Calculated properties

1. monoclinic ZrHfS₂Se₂ [C2/m, No. 12], sheet, 2 monolayers: optB86b-vdW ionisation energy 5.83 eV
2. tetragonal ZrO₂, (100) slab, 7.2 Å thin film: HSE06@PBE ionisation energy 7.21 eV